Calculated properties

crystal & symmetry & case & method & remark & result \\
\hline
CoIr & P4/mmm & - & optB88-vdW & - & electronic DOS in a window of about ±0.4 eV centered on the Fermi energy 1.432 states/eV per atom; spin polarisation in the vicinity of the Fermi level -6.89 %; arithmetic mean of the Voigt and Reuss shear moduli 154.9 GPa; VRH-averaged elastic modulus E 391.7 GPa; maximum site-projected spin moment 0.857 μB; νH 0.264 \\
AuCu2Bi3 & P-3m1 & - & LDA & - & electronic DOS in a window of about ±0.4 eV centered on the Fermi energy 0.430 states/eV per atom \\
La₃Si₂ & P4/mbm & - & LDA & - & electronic DOS in a window of about ±0.4 eV centered on the Fermi energy 1.007 states/eV per atom \\
VMoW₂O₁₀ & Cm & - & GGA-PBEsol & - & electronic DOS in a window of about ±0.4 eV centered on the Fermi energy 0.328 states/eV per atom; spin polarisation in the vicinity of the Fermi level 20.49 %; maximum site-projected spin moment 0.606 μB; enthalpy of mixing ΔH_mix from the Amm2 end members MoWO₅ and VWO₅ -15.14 meV atom⁻¹ \\
Hf₅Ga₃ & P6₃/mcm & Ge_Ga center, 8.33% Ge & r²SCAN & - & electronic DOS in a window of about ±0.4 eV centered on the Fermi energy 0.601 states/eV per atom \\
Zr₄CN₃ & P4/mmm & V_N⁰ center (site 2 of 2), under +2.4% of biaxial strain in the (001) plane, 32-atom cell & r²SCAN & - & electronic DOS in a window of about ±0.4 eV centered on the Fermi energy 0.305 states/eV per atom \\
NbSi₃C₄ & P3m1 & N_C center (site 4 of 4), 6.25% N & LDA & - & electronic DOS in a window of about ±0.4 eV centered on the Fermi energy 0.275 states/eV per atom \\
Co₂NiSi₆ & I4/mmm & Siᵢ⁰ center, 45-atom cell & LDA & - & electronic DOS in a window of about ±0.4 eV centered on the Fermi energy 0.223 states/eV per atom \\
Ti₂GeSi₃ & C2 & As_Si center (next to 5 Si and 5 Ti), 8.33% As & PW91 & - & electronic DOS in a window of about ±0.4 eV centered on the Fermi energy 0.343 states/eV per atom \\
NbMoSe₄ & P6̄m2 & Mo_Se⁰ center (next to 3 Mo), 24-atom cell & GGA-PBE & - & electronic DOS in a window of about ±0.4 eV centered on the Fermi energy 0.567 states/eV per atom \\
Zr4C3N & Pm-3m & - & GGA-PBE & doubtful & electronic DOS in a window of about ±0.4 eV centered on the Fermi energy 0.203 states/eV per atom \\
Hf₂Ti₃CN₄ & R3̄m & - & GGA-PBEsol & - & electronic DOS in a window of about ±0.4 eV centered on the Fermi energy 0.350 states/eV per atom \\
PtPdSi₂ & Pmn2₁ & - & vdW-DF-cx & - & electronic DOS in a window of about ±0.4 eV centered on the Fermi energy 0.260 states/eV per atom \\
Al2NP & R-3m & Si substituting for N, 1 in 7 & GGA-PBEsol & - & electronic DOS in a window of about ±0.4 eV centered on the Fermi energy 0.186 states/eV per atom \\
Nb₄VS₈ & P6₃/mmc & - & GGA-PBEsol & doubtful & electronic DOS in a window of about ±0.4 eV centered on the Fermi energy 0.309 states/eV per atom; spin polarisation in the vicinity of the Fermi level 39.27 % \\
W2AlN & P63/mmc & - & r²SCAN & - & electronic DOS in a window of about ±0.4 eV centered on the Fermi energy 0.496 states/eV per atom \\